| compound | case | functional | remark | result |
|---|---|---|---|---|
| hydroxylated rutile SnO2(110), with 4.7 terminal OH and 4.7 bridging OH per nm², after replacing 2.3 OH per nm² by Br | 1.29 nm² cell | r2SCAN+rVV10 | sensitive to the slab's thickness | mean Bader charge (added Br bonded to 1 Sn) -0.54 e; mean Br-Sn bond length (added Br bonded to 1 Sn) 2.585 Å |
| clean Au(111) surface after uptake of 10.3 F atoms/nm² | cell area 0.87 nm² | r2SCAN+rVV10 | a rebuilt layer, which a real surface needn't reach | mean Bader charge (added F bonded to 2 Au) -0.60 e; mean F-Au bond length (added F bonded to 2 Au) 2.194 Å |
| initially bare β-Si3N4(10-10), after adsorbing 1.5 HBr per nm² | 1.32 nm² cell | r2SCAN+rVV10 | a rebuilt layer, which a real surface needn't reach | mean Bader charge (added H bonded to 1 N) 0.45 e; mean H-N bond length (added H bonded to 1 N) 1.017 Å |
| originally adsorbate-free amorphous InGaZnO4 following an uptake of 3.4 HCl per nm² | cell area 1.16 nm² | r2SCAN+rVV10 | a rebuilt layer, which a real surface needn't reach; one patch of a glass that a learned potential made | mean Bader charge (added Cl bonded to 1 Ga) -0.61 e; mean Cl-Ga bond length (added Cl bonded to 1 Ga) 2.145 Å |